DFT results

We ran DFT-r2SCAN on SrCPH$_{6}$I$_{3}$ in #6 and found that its field gradient Vzz (Sr) is -0.95 ×10²¹ V/m², its field gradient's asymmetry (Sr) is 0.08, its quadrupole coupling size (Sr) is 7.04 MHz, its highest NQR line (Sr) is 1.17 MHz, its field gradient Vzz (C) is 1.77 ×10²¹ V/m² and its field gradient's asymmetry (C) is 0.08.

We ran r²SCAN shifted to the HSE06 gap on Sr$_{5}$NpN$_{5}$ in #5 and found that its refractive index at 589 nm (at 3° from b) is 2.32, its refractive index at 589 nm (at 11° from c) is 3.01 and its refractive index at 589 nm (at 30° from a) is 3.23.

We ran DFT-r2SCAN on Sr4AgZn in P4/mmm and found that its bulk modulus is 18 GPa.

When SrPd(PO$_{4}$)$_{2}$ in #147 is calculated with r²SCAN+SOC, the valence spin splitting is 0.00 meV, the valence spin splitting coefficient α is 0.00 eV Å, the conduction spin splitting is 0.00 meV and the conduction spin splitting coefficient α is 0.00 eV Å.

When Pt$_{3}$GeSi$_{2}$ in #11 is calculated with DFT-r2SCAN, the mean Bader basin volume (Pt) is 19.7 Å³, the mean Bader basin volume (Ge) is 13.7 Å³ and the mean Bader basin volume (Si) is 9.9 Å³.

When Ba$_{2}$YScTe$_{5}$ in #36 is calculated with r²SCAN+rVV10, the electron density of states mass is 0.52 m_e, the effective density of conduction states at 300 K is 9.5e+18 per cm³, the distance to the next conduction band is 0.44 eV, the hole mass is 0.45 m_e, the hole density of states mass is 0.53 m_e and the effective density of valence states at 300 K is 9.7e+18 per cm³.

We ran r²SCAN+rVV10 on carbon in #71 and found that its formation energy is 0.4 eV per atom. As measured, C (diamond, Fd-3m) has a formation enthalpy of 0.0197 eV/atom.

We ran r²SCAN shifted to the HSE06 gap on CrCmS$_{3}$ in #62 and found that its calculated onset above band gap is 0.54 eV, its onset of direct absorption at 10 per μm is 2.13 eV, its direct absorption at 589 nm is 9.3 per μm and its efficiency of an ideal solar cell 0.5 μm thick by direct absorption is 21.2 %.

When LaIrPN in #129 is calculated with DFT-r2SCAN, the electrons per atom (filled shells, La 5d) is 1.7, the band centre from the Fermi level (filled shells, La 5d) is -3.68 eV, the electrons per atom (filled shells, La 4f) is 0.2, the band centre from the Fermi level (filled shells, La 4f) is -2.61 eV, the electrons per atom (filled shells, Ir 5d) is 7.8 and the band centre from the Fermi level (filled shells, Ir 5d) is -4.54 eV.

When TiCrGe in #62 is calculated with DFT-r2SCAN, the plasma frequency is 2.82 eV, the rms Fermi velocity is 3.01 ×10⁵ m/s, the resistivity times mean free path is 20.1 ×10⁻¹⁶ Ω m², the lowest plasma frequency is 1.07 eV, the highest plasma frequency is 4.60 eV and the resistivity times mean free path along best axis is 7.85 ×10⁻¹⁶ Ω m².

When Sr3Sb4S9 in Pna21 is calculated with r²SCAN+rVV10, the gap slope with pressure is -109 meV/GPa, the calculated gap slope with log volume is 3.90 eV, the calculated least direct gap slope with log volume is 3.78 eV and the hydrostatic bulk modulus is 35.9 GPa.

When Ag$_{2}$RuO$_{4}$ in #12 is calculated with DFT-r2SCAN, the formation energy is -0.6 eV per atom.